Simulation summary

RPBE on rescaled rev-vdW-DF2 geometries run on substitutional Mo at the Ti site 0.4 Å below the Si/Ti-terminated TiSi(210) surface, axes b < c < a (remark: the same calculation in rev-vdW-DF2 missed its lab check on pure metals) finished: Mo_Ti defect formation energy with chemical potentials from solid Mo and solid Ti = 0.66 eV, E_segr from a like site at 5.1 Å depth to this site (negative if exothermic) = -0.21 eV
BEEF-vdW on rescaled rev-vdW-DF2 geometries run on Nb in place of one Si atom in the top plane of the Si/Ti-terminated Ti5Si3(0001) surface (remark: the same calculation in rev-vdW-DF2 missed its lab check on pure metals) finished: Nb_Si defect formation energy with chemical potentials from solid Nb and solid Si = 2.73 eV, E_segr from a like site at 5.1 Å depth to this site (negative if exothermic) = -0.64 eV